{"formula": "ZnRhHf4", "sg": "P4/mmm", "xc": "PBEsol+SOC", "density of states N(E) averaged over approximately E_F ± 0.4 eV [states/eV per atom]": 0.673}
{"formula": "Cs2SrF4", "sg": "I4/mmm", "xc": "r²SCAN+rVV10+SOC", "average volume per atom [A^3/atom]": 23.4}
{"formula": "LiTaN2", "sg": "I-42d", "xc": "PET-MAD-S 1.6+D3(BJ) (machine-learned potential)", "E_form [eV per atom]": -1.22}
{"formula": "Ga4BAs5", "sg": "I-4m2", "xc": "revPBE0", "computed lowest direct bandgap [eV]": 1.864}